First-principles data

DFT-r2SCAN run on ZnGeO₃ ilmenite finished: modulus of rigidity (G) = 63 GPa, Young's modulus (Y) = 169 GPa
r²SCAN+rVV10 run on AlZn₂CuSe₄ in I4̄2m finished: modulus of rigidity (G) = 30 GPa, Young's modulus (Y) = 80 GPa
DFT-r2SCAN run on Cu₃Mg₂Ge in P6₃/mmc finished: modulus of rigidity (G) = 63 GPa, Young's modulus (Y) = 157 GPa
DFT-r2SCAN run on Al₂Y₂Ge₃ in C2/m finished: modulus of rigidity (G) = 36 GPa, Young's modulus (Y) = 92 GPa
DFT-r2SCAN run on MnTb₇I₁₂ in R3̄ finished: modulus of rigidity (G) = 13 GPa, Young's modulus (Y) = 31 GPa
r²SCAN+rVV10 run on CuGeAsS in Pca2₁ finished: modulus of rigidity (G) = 39 GPa, Young's modulus (Y) = 102 GPa
r²SCAN+rVV10 run on Bi₁₆Se₃ in R3̄m finished: modulus of rigidity (G) = 18 GPa, Young's modulus (Y) = 46 GPa
DFT-r2SCAN run on ZnNiY in P6̄2m finished: modulus of rigidity (G) = 33 GPa, Young's modulus (Y) = 88 GPa
DFT-r2SCAN run on Zn₅Se₄S in R3m finished: modulus of rigidity (G) = 31 GPa, Young's modulus (Y) = 81 GPa
DFT-r2SCAN run on La2PSe in R-3m finished: modulus of rigidity (G) = 42 GPa, Young's modulus (Y) = 107 GPa
DFT-r2SCAN run on TiSbO4 in P-1 finished: modulus of rigidity (G) = 69 GPa, Young's modulus (Y) = 178 GPa
r²SCAN+rVV10 run on PbGeS₃ in P2₁/c finished: modulus of rigidity (G) = 18 GPa, Young's modulus (Y) = 44 GPa
DFT-r2SCAN run on GaCuPrSrO₅ in Cc finished: modulus of rigidity (G) = 57 GPa, Young's modulus (Y) = 147 GPa
r²SCAN+rVV10 run on PtSi₃P₂ in P1 finished: modulus of rigidity (G) = 92 GPa, Young's modulus (Y) = 225 GPa
DFT-r2SCAN run on Hf2ZnC in Cmcm finished: modulus of rigidity (G) = 81 GPa, Young's modulus (Y) = 205 GPa
DFT-r2SCAN run on CdMgSi₂P₄ in I4̄ finished: modulus of rigidity (G) = 40 GPa, Young's modulus (Y) = 104 GPa
DFT-r2SCAN run on Y₄AsSe₃ in I4/mmm finished: modulus of rigidity (G) = 45 GPa, Young's modulus (Y) = 115 GPa
r²SCAN+U run on YCrO4 in I41/a finished: modulus of rigidity (G) = 62 GPa, Young's modulus (Y) = 164 GPa
DFT-r2SCAN run on AlMoGe in P3₂12 finished: modulus of rigidity (G) = 121 GPa, Young's modulus (Y) = 295 GPa
r²SCAN+rVV10 run on GeSe₂ in R3̄m finished: modulus of rigidity (G) = 22 GPa, Young's modulus (Y) = 55 GPa; vs observed: GeSe2 (amorphous): shear modulus = 11 GPa, Young's modulus = 27.5 GPa
DFT-r2SCAN run on Ag2SiSe3 in Cmc21 finished: modulus of rigidity (G) = 13 GPa, Young's modulus (Y) = 36 GPa
DFT-r2SCAN run on PbSeO4 in P21/c finished: modulus of rigidity (G) = 24 GPa, Young's modulus (Y) = 62 GPa
r²SCAN+U run on Ca2CoTaO6 in P21/c finished: modulus of rigidity (G) = 110 GPa, Young's modulus (Y) = 279 GPa
r²SCAN+U run on zircon VScO₄ finished: modulus of rigidity (G) = 47 GPa, Young's modulus (Y) = 129 GPa
DFT-r2SCAN run on La2O2Te in I4/mmm finished: modulus of rigidity (G) = 36 GPa, Young's modulus (Y) = 92 GPa
DFT-r2SCAN run on ZrTe₄ in P2₁/m finished: modulus of rigidity (G) = 12 GPa, Young's modulus (Y) = 29 GPa
DFT-r2SCAN run on wurtzite-derived ZnSiN₂ finished: modulus of rigidity (G) = 127 GPa, Young's modulus (Y) = 318 GPa
DFT-r2SCAN run on Co₃Fe in Pm3̄m finished: modulus of rigidity (G) = 68 GPa, Young's modulus (Y) = 182 GPa
DFT-r2SCAN run on Pt3GaB in R32 finished: modulus of rigidity (G) = 35 GPa, Young's modulus (Y) = 98 GPa
r²SCAN+rVV10 run on TiKPSe₅ in C2/m finished: modulus of rigidity (G) = 8 GPa, Young's modulus (Y) = 22 GPa
r²SCAN+rVV10 run on Pt₂Y₇Se₂ in Imm2 finished: modulus of rigidity (G) = 35 GPa, Young's modulus (Y) = 91 GPa
DFT-r2SCAN run on TiHfSb in I4/mmm finished: modulus of rigidity (G) = 45 GPa, Young's modulus (Y) = 120 GPa